transition state in the aqueous oxidation of the Ge-H bond of GeH(SiH3)2-H (a cluster model of SiGe) by H2O2 with HCl, 3 further explicit waters, etchant at 1 mol/L, its parts already together, one-step oxidation; at this point: Ge-O forms, H-O forms, Ge-H breaks and O-O breaks
functional: B3LYP-D4/C-PCM
Ge-H distance (bond to the leaving group): 1.625 Å
magnitude of the imaginary frequency: 798 cm-1
Ge-O distance (forming bond): 3.036 Å
angle between the forming bond and the bond to the leaving group: 9 degrees

transition state in the aqueous cleavage of the Ge-H bond of Ge(SiH3)3-H (a cluster model of SiGe) by acid hydrolysis with H3O⁺, 3 further explicit waters, etchant at 1 mol/L, direct path with no adduct; at this point: Ge-O forms, Ge-H breaks and H transfer
functional: B3LYP-D4/C-PCM
Ge-H distance (bond to the leaving group): 1.825 Å
magnitude of the imaginary frequency: 521 cm-1
Ge-O distance (forming bond): 2.379 Å
angle between the forming bond and the bond to the leaving group: 174 degrees

transition state in the aqueous oxidation of the Ge-H bond of GeH(SiH3)2-H (a cluster model of SiGe) by H2O2 with F⁻, 3 further explicit waters, etchant at 1 mol/L, its parts already together, one-step oxidation; at this point: Ge-O forms, H-O forms, Ge-H breaks, O-O breaks and H transfer
functional: B3LYP-D4/C-PCM
Ge-H distance (bond to the leaving group): 1.671 Å
magnitude of the imaginary frequency: 844 cm-1
Ge-O distance (forming bond): 2.930 Å
angle between the forming bond and the bond to the leaving group: 9 degrees

transition state in the aqueous cleavage of the Ge-H bond of Ge(SiH3)3-H (a cluster model of SiGe) by HF with H3O⁺, 3 further explicit waters, etchant at 1 mol/L, its parts already together, direct path with no adduct; at this point: Ge-F forms, Ge-H breaks and 3 H transfers
functional: B3LYP-D4/C-PCM
Ge-H distance (bond to the leaving group): 1.795 Å
magnitude of the imaginary frequency: 660 cm-1
Ge-F distance (forming bond): 2.257 Å
angle between the forming bond and the bond to the leaving group: 176 degrees